r2SCAN+rVV10 with HSE06 band edges predicts that Si_B in h-boron nitride [No. 194] (in the growth that favours it most) (remark: The perfect crystal gains by a distortion that a defect or a carrier set off in another calculation, so it is probably unstable at 0 K, and these numbers are for the undistorted form) has a defect formation energy ΔH_D,q (q = +1, E_F = E_V) of 0.35 eV, a defect formation energy ΔH_D,q (q = 0, E_F = E_V) of 2.83 eV and a defect formation energy ΔH_D,q (q = -1, E_F = E_V) of 6.01 eV.

r2SCAN with HSE06 band edges predicts that V_O in P2Te2O9 [No. 9] (site 4a at 0.07 0.09 0.17, in the growth that favours it most) has a defect formation energy ΔH_D,q (q = +2, E_F = E_V) of -3.26 eV, a defect formation energy ΔH_D,q (q = +1, E_F = E_V) of -0.03 eV, a defect formation energy ΔH_D,q (q = 0, E_F = E_V) of 2.31 eV, a defect formation energy ΔH_D,q (q = -1, E_F = E_V) of 6.28 eV and a defect formation energy ΔH_D,q (q = -2, E_F = E_V) of 10.31 eV.

r2SCAN with HSE06 band edges gives N_O in BiSnSbO6 [No. 163] (in the growth that favours it most) a defect formation energy ΔH_D,q (q = +3, E_F = E_V) of 3.08 eV, a defect formation energy ΔH_D,q (q = +2, E_F = E_V) of 3.51 eV, a defect formation energy ΔH_D,q (q = 0, E_F = E_V) of 3.32 eV and a defect formation energy ΔH_D,q (q = -1, E_F = E_V) of 4.52 eV.

r2SCAN+rVV10 with HSE06 band edges gives Se_i in Ba2SiSe4 [No. 11] (in the growth that favours it most) a defect formation energy ΔH_D,q (q = +2, E_F = E_V) of 0.31 eV, a defect formation energy ΔH_D,q (q = +1, E_F = E_V) of 0.57 eV, a defect formation energy ΔH_D,q (q = 0, E_F = E_V) of 1.07 eV, a defect formation energy ΔH_D,q (q = -1, E_F = E_V) of 3.57 eV and a defect formation energy ΔH_D,q (q = -2, E_F = E_V) of 5.79 eV.